r²SCAN gives YBi2WO8 in Cmmm a mean Bader atomic volume of yttrium of 13.1 Å^3, a mean Bader atomic volume of bismuth of 16.5 Å^3, a mean Bader atomic volume of tungsten of 8.8 Å^3 and a mean Bader atomic volume of oxygen of 15.0 Å^3.